Within HSE06, Co₂BaO₄ [Cmc2₁] is found to have a max. atomic moment of 2.82 Bohr magnetons, a saturation magnetic polarisation Js of 0.00 T and an energy by which FM order is favored over the best competing order of -223 meV per magnetic atom. CrY [Pm3̄m] was studied in r2SCAN, where its max. atomic moment equals 4.21 Bohr magnetons, its saturation magnetic polarisation Js equals 0.00 T, its magnitude of the spin polarisation P at the Fermi energy equals 0.00 % and its energy by which FM order is favored over the best competing order equals -378 meV per magnetic atom.